Simulation summary

a •C≡C3 dangling-bond defect centered on a top-layer Si site near the SiO2/4H-SiC{0001} interface (model 4) (0.9 Å into the 4H-SiC from interface 1, the Si face, (0001), of 4H-SiC against SiO2, total charge +1, reaction: C-H + H in a bond of the channel → bare C + H2) was studied in r2SCAN meta-GGA (remark: one path at one site in one model; the bonds that change differ from those named; the reactants have a lower arrangement; the same calculation in HSE06 missed its lab check), where its forward activation energy equals 1.87 eV and its energy of the final state relative to the initial state equals 0.87 eV.